First-principles data

Within DFT (r2SCAN), MgCd3Se4 (P-43m) is found to have a crystallographic density D_x of 4.988 g/cc, a mean NN distance of 2.605 Å, a unit cell dimension a of 6.087 Å, an average distance d_avg from Mg to the 4 nearest atoms of 2.574 Å and an average distance d_avg from Cd to the 4 nearest atoms of 2.657 Å.
MgZn2SSeTe (P1) was studied in DFT (r2SCAN), where its crystallographic density D_x equals 4.423 g/cc, its mean NN distance equals 2.437 Å, its unit cell dimension a equals 7.086 Å, its cell parameter along the b axis equals 7.099 Å, its unit-cell edge length c equals 7.156 Å and its average distance d_avg from Zn to the 4 nearest atoms equals 2.488 Å.